Simulation summary

crystal & case & theory & remark & average static electronic dipole polarizability [Å³] \\
\hline
gaseous YH(OiPr)2 & name: hydridodiisopropoxoyttrium & ωB97M-V without VV10//ωB97X-D3(BJ) & not checked against measurements & 19.3 \\
gaseous AsCl2(hmds) & name: (bis(trimethylsilyl)amino)dichloroarsine & ωB97M-V without VV10//ωB97X-D3(BJ) & not checked against measurements & 27.7 \\